Simulation summary

Formula, Symmetry, Case, Method, Remark, Result
HgZnSeS, R3m, (11-20) surface, DFT-r2SCAN, "on (11−20), nearest to Hg and S", barrier to splitting gaseous H2 in r2SCAN 0.967 eV; energy of H2's fragments side by side in r2SCAN 0.23 eV; transition-state energy for splitting H2 in r2SCAN 0.97 eV
ordered Ba0.5Sr0.5O(10-14) surface, R-3m, -, "G₀W₀@r2SCAN, with the vacuum from r2SCAN", -, electron affinity by G0W0 at the most stable face 0.19 eV; ionisation energy by G0W0 at the most stable face 4.79 eV
As2Ba2Cd, Cmc21, -, DFT-HSE06, -, calculated least direct gap 1.02 eV; calculated band gap with spin-orbit coupling 0.97 eV
Al2O2Y5, Imma, -, DFT-PBEsol, -, volume 22.2 Å³ per atom
CrB-type AlHf(001) surface, -, -, DFT-r2SCAN, "on (001), next to Hf", barrier to splitting adsorbed CH4 in r2SCAN 0.72 eV; barrier to splitting gaseous CH4 in r2SCAN 0.58 eV; energy of CH4's fragments side by side in r2SCAN -0.47 eV; transition-state energy for splitting CH4 in r2SCAN 0.58 eV
AlBi7Cl40K16, Cm, -, HSEsol, -, calculated band gap 4.35 eV
Ge2Sb2Zr5(100) surface, Cmce, -, DFT-r2SCAN, -, work function 4.53 eV
In5RhY, P4/mmm, -, DFT-r2SCAN, -, volume 22.8 Å³ per atom
RaCaNi, P21/m, (001) surface, RPBE, -, adsorption energy of CO by RPBE -0.92 eV
Ge3Lu5, P63/mcm, face: (0 0 1), DFT-r2SCAN, -, surface energy of the lowest termination of (001) 1.17 J/m²
CsCu2Te6Y3, C2/m, -, "derived from HSE06, and from the study of doping limits (r2SCAN+rVV10, against HSE06's band edges)", -, span between the two doping limits 0.57 eV
NbRe, Cmmm, dilute Y solute, DFT-r2SCAN, -, heat of solution of Y 1.57 eV; heat of solution of Y at saturation 2.02 eV; change of volume by one atom of Y 5.3 Å³